Calculated properties

PBEsol run on Bi2O2ClBr, neutral Br-on-Cl antisite defect in a sheet, 24-atom simulation cell, biaxially strained in-plane by -2% finished: conduction band minimum below the vacuum level = 4.48 eV
AM05 run on hexagonal GeSi5 (space group P63mc, No. 186), neutral Si monovacancy (site 4 of 5), 48-atom cell, Ge-rich growth conditions (remark: doubtful: it includes the strain energy of another functional's geometry) finished: formation enthalpy = 2.57 eV
PBEsol run on orthorhombic CrIr2(001) surface (space group Cmcm, No. 63), slab thickness = 4.2 Å finished: average DOS within approximately ±0.2 eV of the Fermi level = 1.321 states/eV per atom
r2SCAN run on hexagonal Cr3N(11-20) surface (space group P6322, No. 182), slab thickness = 6.9 Å finished: surface formation energy = 2.98 J m⁻²
LDA run on monoclinic MgV2O6 (space group C2/m, No. 12), P substituting for O (5-fold site), 1/36 substitution (remark: doubtful: it includes the strain energy of another functional's geometry) finished: substitution energy = 5.60 eV
rMS-RPBEl run on tetragonal ZrRuAu2 (space group P4/mmm, No. 123), neutral N interstitial, 32-atom supercell finished: average DOS within approximately ±0.4 eV of the Fermi level = 0.320 states/eV per atom
vdW-DF3-opt2 run on Cs2CaF4 (space group I4/mmm), (001) surface, 22.1 Å film finished: conduction band minimum below the vacuum level = 1.20 eV
MACE-MPA-0 (machine-learned potential) run on Ti3Mo2Pt (space group Cmmm) finished: enthalpy of formation = -0.46 eV atom⁻¹
PBEsol run on tetragonal NaLi2TeF (space group P4/mmm, No. 123) finished: bulk modulus K = 38 GPa
r2SCAN run on Pd8AuZn2 (space group C2/m), (001) surface, 17.8 Å film finished: mean NN distance = 2.637 Å, film thickness t from the outermost nuclear positions = 17.19 Å, smallest interatomic separation = 2.554 Å
PET-OMat-S+D3(BJ) (machine-learned potential) run on trigonal TiSnS2Se2 (space group P3m1, No. 156), P substituting for Se (site 3 of 4), 1/16 substitution finished: substitution energy = 1.44 eV
r2SCAN run on Fe5Al8 (space group I-43m), Cd substituting for Al (12-fold site), 1 in 16 finished: lattice parameter along the a axis = 8.838 Å, average distance from the dopant site to its 12 nearest neighbors = 2.705 Å, change in cell volume per atom = 2.120 %